crystal & symmetry & system & theory & theoretical band gap [eV] \\
\hline
Ti3Sn & Pm-3n & - & HSE03 & 0.00 \\
As1 Ge2 P1 & Aem2, #39 & 2 + 2 superlattice & DFT (r2SCAN) & 0.00 \\